Simulation summary

Crystal, Symmetry, Functional, Remark, ΔE_f [eV per atom]
PTaO4, Cm, r2SCAN meta-GGA, -, -2.25
Mg-Hf-Pt compound MgHfPt2, Fm-3m, DFT-LDA, -, -1.00
strontium calcium telluride SrCa3Te4, Cmmm, GGA-PBEsol, -, -1.67
sodium lithium strontium phosphide Na2Li2SrP2, R-3m, MACE-MPA-0 (machine-learned potential), -, -0.68
In4NSbAs2, Pmm2, r²SCAN+D3(BJ)-ATM+SOC, -, -0.15
La-Bi compound La2Bi, I4/mmm, r2SCAN meta-GGA, -, -0.91
TiCrSe2, P-31m, r2SCAN meta-GGA, doubtful: it relaxed to a cell whose proportions differ from the given one's by over 8%, -0.92
strontium scandium copper telluride SrScCuTe3, P21/m, r²SCAN+rVV10, -, -1.31
indium gallium aluminum antimonide InGa2AlSb4, Amm2, r2SCAN meta-GGA, -, -0.23
Co2RuAl3, P4/mmm, AM05, -, -0.62
In3GaP2Sb2, Cm, MACE-MPA-0 (machine-learned potential), -, -0.16
Hf2ZrGa3, Cmmm, GGA-PBEsol, -, -0.49
Zr-Au-Cu compound ZrAuCu2, Pmm2, optB88-vdW, doubtful: it includes the strain energy of another functional's geometry, -0.22
Si3N, P6322, MACE-MPA-0 (machine-learned potential), -, 0.48
scandium hafnium zirconium phosphide Sc3Hf2ZrP6, C2/m, GGA-PBEsol, -, -1.49
Al2GaNiAu2Ti3, Amm2, GGA-PBEsol, -, -0.54
tantalum niobium carbide Ta2NbC2, C2/c, PET-OMat-S (machine-learned potential), -, -0.60
Ga4Al4P3As4Sb, Pm, r2SCAN meta-GGA, -, -0.51
V-Pt-Ga compound V2PtGa, P4/mmm, PBEsol+SOC, doubtful: it includes the strain energy of another functional's geometry, -0.42
CuRbCs4O2Se, P4/mmm, MACE-MPA-0 (machine-learned potential), -, -1.08
HfSnSi2O8, C2/m, DFT-LDA, -, -2.89
Sc-Ru-Ni-Sn compound ScRuNiSn, F-43m, r2SCAN meta-GGA, -, -0.49
La-Au-Zn-Sn compound LaAuZn2Sn, I4mm, SevenNet-l3i5 (machine-learned potential), -, -0.54
HgCuNaGeSSe3, P1, HSE06 hybrid DFT, -, -0.51